DFT (r2SCAN) run on FeB-type TiSi (Pnma) finished: shear modulus = 106 GPa, Young's modulus E = 259 GPa; vs lab value: Young's modulus = 214.84 GPa